Calculated properties

With LDA, we obtain for Ti2C (Fd-3m) (-0.5% biaxial strain in the (001) plane) a density of states N(E) averaged over approximately EF ± 0.4 eV of 0.529 states/eV per atom.
Calculations on orthorhombic ordered Ta0.5Nb0.5O2 (Cmmm) (at 4 GPa) with PBE yield a density of states N(E) averaged over approximately EF ± 0.2 eV of 0.470 states/eV per atom.
Calculations on tetragonal ordered Hf0.25Zr0.75O2 (P-4m2) (biaxial ε∥ = +1.6%, (001) plane) with PBE yield a calculated minimum direct energy gap of 3.933 eV.
With PBEsol, we obtain for monoclinic MgO3Zn2 (C2/m) (+1.6% strain along the [100] axis, no transverse cell relaxation) a hole conductivity effective mass (directional harmonic mean) of 1.225 m_0, an energy relative to the unstrained structure of 2.061 meV/atom and a uniaxial stress (tension positive) of 4.622 GPa.
Calculations on Na3HfF8 (Cmcm) (-1.5% biaxial strain in the (010) plane) with PBE yield an energy relative to the unstrained structure of 2.125 meV/atom and a mean biaxial stress (tension positive) of -1.024 GPa.
With PBE+D3(BJ), we obtain for Ga4SeS3 (P3m1) (+1% biaxial strain in the (0001) plane) a unit-cell parameter a of 3.669 Å, a c-axis lattice parameter of 15.46 Å, a calculated density of 4.182 g/cm3, a mean distance to the closest neighbouring atom of 2.385 Å, a minimum first-shell coordination distance d_min of S of 2.364 Å and a maximum distance from S to its first-shell neighbors of 2.366 Å.
With PBEsol, we obtain for tetragonal In2MnSnTe4 (I-42m) (biaxial ε∥ = +0.8%, (001) plane) a net spin moment of 0.00 μB per atom.
With PBE, we obtain for monoclinic BiGeSbTe4 (P2/m) (biaxial ε∥ = +3%, (100) plane) a maximum distance from Te to its first-shell neighbors of 3.463 Å.
With revPBE+D3(BJ), we obtain for Cd2SSe (P3m1) a V/N of 26.8 Å3/atom.
Calculations on rhombohedral CoIr (R-3m) with PBE yield a net spin moment of 0.00 μB per atom.
Calculations on triclinic HfSe8W3 (P1) with SCAN (remark: doubtful: it includes the strain energy of another functional's geometry) yield a heat of formation of -0.22 eV/atom.
Calculations on spinel Mg2O4V (ferromagnetic) with LAK (remark: doubtful: the average over energy may be far from the value at the Fermi level itself, and can even change the other way) yield a density of states N(E) averaged over approximately EF ± 0.4 eV of 0.365 states/eV per atom.
Calculations on rhombohedral KNbS3 (R3m) (uniaxial strain ∥ [0001]: -1.5%) with HSE06@PBE yield a calculated minimum direct energy gap of 2.569 eV.
With PBE+D3(BJ), we obtain for rhombohedral BaO2Pb (R-3m) an isotropic shear modulus μ (Hill approximation) of 14.01 GPa, a Young's modulus (Voigt–Reuss–Hill average) of 37.79 GPa, an elastic stiffness constant C11 of 52.06 GPa, an elastic stiffness constant C12 of 20.19 GPa, an elastic stiffness constant C13 of 31.44 GPa and an elastic stiffness constant C33 of 156.1 GPa.
With PBEsol, we obtain for SnGeO4 (Cmmm) (-2% biaxial strain in the (001) plane) a V/N of 10.5 Å3/atom.
With PBE, we obtain for orthorhombic ordered Mg0.5Zn0.5O (Pmn21) a lowest zone-centre optic mode frequency (negative when imaginary) of 111.9 1/cm.
Calculations on tetragonal CaHf2MgP4 (P4/mmm) with r2SCAN yield a heat of formation of -1.11 eV/atom.
Calculations on trigonal GaGe2InTe5 (P3m1) (biaxial ε∥ = +0.75%, (0001) plane) with rev-vdW-DF2 yield an energy relative to the unstrained structure of 0.611 meV/atom and a mean biaxial stress (tension positive) of 0.509 GPa.
With B3LYP, we obtain for ZrTiS4 (P4/nbm) a calculated minimum direct energy gap of 1.599 eV.
With PBE, we obtain for monoclinic ordered Sc0.75In0.25N (C2/m) (biaxial ε∥ = +1.6%, (100) plane) a hole conductivity effective mass (directional harmonic mean) of 0.564 m_0, an energy relative to the unstrained structure of 7.762 meV/atom and a mean biaxial stress (tension positive) of 6.572 GPa.
With r2SCAN, we obtain for cubic BiF12Ni3 (Im-3m) a max. atomic spin moment ms of 1.880 Bohr magnetons.
With PET-OMat-S (machine-learned potential), we obtain for L10 PtZn (P4/mmm) (-2% biaxial strain in the (001) plane) a lowest zone-centre optic mode frequency (negative when imaginary) of 146.1 1/cm.
Calculations on Nb2W2SSe7 (P3m1) (at 2 GPa) with PBE+D3(BJ) yield a density of states N(E) averaged over approximately EF ± 0.4 eV of 0.388 states/eV per atom.
With SevenNet-l3i5 (machine-learned potential), we obtain for hexagonal Ti (titanium) (P6/mmm) a Debye temperature (elastic) of 257.0 K. As measured, Ti (P63/mmc) has a Debye temperature of 425 K (calorimetric, from low-temperature specific heat, critically selected value).
Calculations on SnPtS4 (P3m1) with PET-OMat-S+D3(BJ) (machine-learned potential) yield a lowest zone-centre optic mode frequency (negative when imaginary) of 19.78 1/cm.
Calculations on tetragonal CdCuS2 (P-4m2) with PBE yield a lowest zone-centre optic mode frequency (negative when imaginary) of 71.18 1/cm.
With rev-vdW-DF2, we obtain for monoclinic O2SnZn (C2/m) (remark: doubtful) a hole conductivity effective mass (directional harmonic mean) of 1.686 m_0.
With PBEsol, we obtain for monoclinic ordered InP0.25As0.75 (Cm) a calculated energy band gap of 0.00 eV.
With PBE, we obtain for orthorhombic Al3NiRu2 (Pmmm) (uniaxial strain ∥ [100]: +0.75%) a maximum distance from Ru to its first-shell neighbors of 3.056 Å and an average transverse strain of -0.209 %.
With PET-OMAD-S+D3(BJ) (machine-learned potential), we obtain for trigonal Hg6S2SeTe3 (P31m) (biaxial ε∥ = -0.75%, (10-10) plane) an energy relative to the unstrained structure of 0.557 meV/atom and a mean biaxial stress (tension positive) of -0.403 GPa.
Calculations on hexagonal GeMoTi (P-62m) with PET-OMat-S (machine-learned potential) yield a V/N of 15.9 Å3/atom.
With r2SCAN, we obtain for L12 LaSn3 (Pm-3m) (+2.25% uniaxial strain along [001], other dimensions held) (remark: doubtful) a density of states N(E) averaged over approximately EF ± 0.2 eV of 0.578 states/eV per atom and a Fermi velocity averaged over the Fermi surface of 6.336 10⁵ m/s.